(0001) surface of β-Si3N4 with NH2 and NH coverages of 6.0 and 6.0 nm⁻², Sb atom (in C4H12N2Sb; bonded to 2 N, and to N of the surface) of the adsorbed product of the step N-H* + Sb(NMe2)3 → N-Sb(NMe2)2* + HNMe2, coverage 0.67 × 10¹⁴ cm⁻² / HSE06 ΔSCF on r2SCAN+rVV10 geometries (remark: not checked against measurements; the product may have lower forms; less sure, as electrons probably drifted into a level that the hole pulls down) / core-level Sb 3d5/2 binding-energy shift (relative to Sb bonded to 3 N in gaseous Sb(NMe2)3) -1.18 eV
α-cristobalite SiO2(101) surface with 4.9 single silanol groups per nm², Sb atom (in C2H6O2Sb; bonded to 2 O, and to O of the surface) of the adsorbed product of the step O-Sb(OEt)2* + H2O → O-Sb(OH)(OEt)* + EtOH (earlier: Sb(OEt)3 binds at O-H and loses OEt as EtOH), coverage 0.61 × 10¹⁴ cm⁻² / HSE06 ΔSCF on r2SCAN+rVV10 geometries (remark: not checked against measurements; the product may have lower forms; less sure, as electrons probably drifted into a level that the hole pulls down) / core-level Sb 3d5/2 binding-energy shift (relative to Sb bonded to 3 O in gaseous Sb(OEt)3) 0.92 eV